At the revTPSS level, substitutional antimony on the zinc site (Sb_Zn) (next to 4 S) in Zn₃S₂Se [P31m] (16.7% Sb-doped) (remark: doubtful: the cells may differ in a second way, such as a distortion that only some of them made, so their differences needn't come from the stated change) shows a computed largest spacing between adjacent energy levels near the Fermi level of 0.788 eV.
According to HSE06, the (100) surface of Ag2InGaSe2Te2 [C2] (9.3 Å film) (remark: doubtful: the cells may differ in a second way, such as a distortion that only some of them made, so their differences needn't come from the stated change) has a computed E_g (direct) of 2.341 eV.
According to BEEF-vdW, Sn₃GeSi₉C [Cm] (remark: doubtful: it includes the strain energy of another functional's geometry) has an enthalpy of formation of 0.24 eV/atom.
According to PBEsol, ScHf3C2S2 [P3m1] has an average volume per atom of 14.6 Å^3/atom.